DFT results

* Nb₂SnPtS₈ in Pm, two-dimensional structure, 2 layers: r2SCAN+rVV10 density of states within about 0.2 eV of the Fermi level 0.331 states/eV per atom
* AlGaCu₂Pd₂Zr₂ in P4̄m2, neutral Pd antisite on the Ga site (Pd_Ga), 32-atom cell, from the pure elements: hybrid DFT (HSE06) (remark: doubtful: it includes the strain energy of another functional's geometry) formation energy 0.7 eV
* ZrCu₂SSeTe in C2/m, (001) facet, 21.1 Å film: hybrid DFT (HSE06) calculated band gap 0.9 eV
* ZnCo₂Hf₂ in Immm: mBEEF (remark: doubtful: it includes the strain energy of another functional's geometry) formation energy -0.4 eV per atom
* Pd2CuSn4 in R-3m, (10-11) surface, 11.0 Å film: PET-OMat-S (machine-learned potential) surface energy 0.6 J/m²
* Zn₂AuPt₃ in P4/mmm: hybrid DFT (HSE06) density of states within about 0.2 eV of the Fermi level 0.258 states/eV per atom
* InGa5Te4S2 in Cm, sheet, 3 layers: HISS (remark: doubtful) electron affinity 3.9 eV
* AuInAg₆ in P4/mmm: DFT (PBEsol) density of states within about 0.4 eV of the Fermi level 0.283 states/eV per atom, energy of mixing from Ag3In and Ag3Au in the Pm-3m structure -2.763 meV/atom
* beta-germanium nitride in P6₃/m, Cu substituting for Ge (Cu_Ge), 1 in 18: DFT (PBEsol) substitution energy 4.9 eV
* hcp barium in P6₃/mmc, (101̄0) facet, 7.5 Å film: DFT (PBEsol) density of states within about 0.2 eV of the Fermi level 2.317 states/eV per atom
* SnMgSb in P1, neutral missing Mg atom (V_Mg) (site 1 of 2), 24-atom cell, from the pure elements: DFT (r2SCAN) (remark: doubtful) formation energy 2.1 eV
* InS in R-3m, sheet, 1 layer: r2SCAN+D3(BJ)-ATM+SOC hole mass (harmonic mean over directions) 4.320 m_e
* V3Mo2Rh in P4/mmm, neutral Mo vacancy, 24-atom cell, from the pure elements: r2SCAN+D3(BJ) formation energy 3.4 eV
* Cu₇Pt₄Rh in P3̄m1: hybrid DFT (HSE06) formation energy -0.2 eV per atom
* VHf₃N₄ in R3̄m, Nb substituting for Hf (Nb_Hf) (site 1 of 3), 5.56% Nb: r2SCAN+D3(BJ) density of states within about 0.4 eV of the Fermi level 0.398 states/eV per atom
* AgPdLaMg in R3m, (112̄0) facet, 7.0 Å film: DFT (PBEsol) density of states within about 0.2 eV of the Fermi level 0.516 states/eV per atom
* Zr5Cu2Al in C2/m: r2SCAN+SOC density of states within about 0.4 eV of the Fermi level 0.819 states/eV per atom
* C54 Al₂Ru, Pt substituting for Al (Pt_Al), 1 in 16: LAK (remark: doubtful: it includes the strain energy of another functional's geometry) substitution energy 1.8 eV
* CoRuHfSc in F4̄3m: vdW-DF3-opt1 density of states within about 0.2 eV of the Fermi level 0.438 states/eV per atom, mean Fermi velocity 3.769 10⁵ m/s
* Cr₆ZrP₄ in P6̄m2, neutral C interstitial (Cᵢ), 33-atom cell: optPBE-vdW density of states within about 0.4 eV of the Fermi level 0.957 states/eV per atom, spin polarisation near the Fermi level 22.71 %, net spin moment of the cell 10.73 μB, largest spin moment on one atom 1.038 μB
* fcc ruthenium monohydride, (110) facet, 9.8 Å film: DFT-LDA density of states within about 0.2 eV of the Fermi level 0.762 states/eV per atom
* Rh₅Y₄Ca in P4/mmm, (110) facet, 4.8 Å film: DFT (PBEsol) work function 3.3 eV
* W₃Nb in Fm3̄m, (110) facet, 6.7 Å film: DFT (r2SCAN) mean distance to the nearest neighbour 2.707 Å, distance between the film's outermost nuclei 4.626 Å, shortest distance between two atoms 2.685 Å
* In₃Cu₈Ag in P3m1, Sn substituting for In (Sn_In) (next to 3 Ag, 12 Cu and 1 In), 1 in 9: DFT (PBEsol) substitution energy 0.0 eV
* Al₄CuMo in I4/mmm, Ge substituting for Al (Ge_Al), 1 in 16: HISS density of states within about 0.4 eV of the Fermi level 0.159 states/eV per atom
* rhombohedral bismuth telluride, Ta substituting for Bi (Ta_Bi), 1 in 14: hybrid DFT (HSE06) calculated widest gap near the Fermi level 0.512 eV, net spin moment of the cell 2 μB, largest spin moment on one atom 1.257 μB; vs experimental value: undoped Bi2Te3 (trigonal, R-3m): band gap 0.13 eV
* ordered AlP₀.₂Sb₀.₈ in Imm2, neutral missing Al atom (V_Al) (next to 2 P and 2 Sb), 70-atom cell: DFT (r2SCAN) mean outward shift of the defect site's first shell of neighbours -0.122 Å, largest shift of a host atom 0.475 Å
* zirconia (ZrO₂) in C2/m, (010) facet, 7.4 Å film: HISS+SOC electron affinity 2.0 eV; vs experimental value: ZrO2 (phase not stated): electron affinity 2.5 eV
* Au₂Pd₂Mo in P3̄m1, (101̄0) facet, 4.8 Å film: DFT (r2SCAN) work function 4.9 eV
* V₃SrO₈ in C2/m, (110) facet, 9.3 Å film: HISS magnetic moment 0.1 μB per atom
* Ir₂La₃ in R3̄, Hf substituting for La (Hf_La) (14-fold site), 1 in 18: optB88-vdW (remark: doubtful: it includes the strain energy of another functional's geometry) substitution energy 0.1 eV
* SnCd₂Pb₂Se₅ in C2/m, neutral Sn antisite on the Se site (Sn_Se) (next to 6 Pb), 30-atom cell, from the pure elements: DFT (r2SCAN) formation energy 3.1 eV